Calculated properties

r2SCAN+rVV10 run on Pt(001)/P4mm-PbTiO₃(001)/Pt(001) junction in short circuit, 16 cation planes thick, ending in TiO2 below and PbO above, fcc Pt strained to fit the film, abrupt single-domain model, polarized away from the top interface, planes counted from the interface that the polarization points away from (remark: not checked against measurements) finished: out-of-plane polar cation–anion displacement in cation layer 13 = 0.34 Å, out-of-plane polar cation–anion displacement in cation layer 14 = 0.27 Å, out-of-plane polar cation–anion displacement in cation layer 15 = 0.31 Å, out-of-plane polar cation–anion displacement in cation layer 16 = 0.33 Å
r2SCAN+rVV10 run on a shorted capacitor of tetragonal (P4mm) BaTiO3 (001) between Pt(001) electrodes, 13 cation planes thick, ending in TiO2, fcc Pt strained to fit the film, abrupt single-domain model, planes counted from the interface that the polarization points away from (remark: not checked against measurements) finished: out-of-plane polar cation–anion displacement in cation layer 13 = 0.11 Å
r2SCAN+rVV10 run on short-circuited SrRuO₃/PbTiO₃/SrRuO₃ (001) capacitor with a tetragonal P4mm film and SrO-terminated electrodes, ferroelectric thickness 17 cation layers, TiO₂ terminal planes, -1% strain along both in-plane axes, cubic perovskite SrRuO₃ contacts strained to match the film, abrupt interfaces, one domain, first layer next to the electrode that P points away from (remark: not checked against measurements) finished: out-of-plane polar cation–anion displacement in cation layer 13 = 0.21 Å, out-of-plane polar cation–anion displacement in cation layer 14 = 0.23 Å, out-of-plane polar cation–anion displacement in cation layer 15 = 0.21 Å, out-of-plane polar cation–anion displacement in cation layer 16 = 0.24 Å, out-of-plane polar cation–anion displacement in cation layer 17 = 0.17 Å
r2SCAN+rVV10 run on a shorted capacitor of tetragonal (P4mm) KNbO3 (001) between Al(001) electrodes, 16 cation planes thick, ending in NbO2 below and KO above, fcc Al strained to fit the film, abrupt single-domain model, polarized toward the top interface, planes counted from the interface that the polarization points away from (remark: not checked against measurements; an electrode reconstructed) finished: out-of-plane polar cation–anion displacement in cation layer 13 = 0.02 Å, out-of-plane polar cation–anion displacement in cation layer 14 = -0.02 Å, out-of-plane polar cation–anion displacement in cation layer 15 = -0.02 Å, out-of-plane polar cation–anion displacement in cation layer 16 = -0.29 Å